Within DFT (r2SCAN), Ta6Mo5Fe (space group Immm) is found to have a 5d orbital population per Ta atom (occupied states) of 3.9, a Ta 5d-band center vs. E_F (occupied states) of -2.22 eV, a 4d orbital population per Mo atom (occupied states) of 5.4, a Mo 4d-band center vs. E_F (occupied states) of -2.11 eV, a 3d orbital population per Fe atom (occupied states) of 6.8 and a Fe 3d-band center vs. E_F (occupied states) of -1.94 eV.
Heusler GaFeCo2 was studied in DFT (r2SCAN), where its 3d orbital population per Co atom (occupied states) equals 7.9, its Co 3d-band center vs. E_F (occupied states) equals -2.03 eV, its 3d orbital population per Fe atom (occupied states) equals 6.6, its Fe 3d-band center vs. E_F (occupied states) equals -3.15 eV, its 4s orbital population per Ga atom (occupied states) equals 1.3 and its Ga 4s-band center vs. E_F (occupied states) equals -7.74 eV.
C3H4N4O2 (space group P2_1/c) was studied in r2SCAN+rVV10, where its 2p orbital population per C atom (occupied states) equals 2.4, its mean energy of the filled carbon 2p states measured from the valence band edge equals -5.06 eV, its 1s orbital population per H atom (occupied states) equals 0.5, its mean energy of the filled hydrogen 1s states measured from the valence band edge equals -5.91 eV, its 2p orbital population per O atom (occupied states) equals 4.7 and its mean energy of the filled oxygen 2p states measured from the valence band edge equals -3.08 eV.
Within DFT (r2SCAN), zircon-type thorium germanate is found to have a 6d orbital population per Th atom (occupied states) of 1.3, a mean energy of the filled thorium 6d states measured from the valence band edge of -2.70 eV, a 5f orbital population per Th atom (occupied states) of 0.6, a mean energy of the filled thorium 5f states measured from the valence band edge of -1.70 eV, a 4s orbital population per Ge atom (occupied states) of 0.6 and a mean energy of the filled germanium 4s states measured from the valence band edge of -6.44 eV.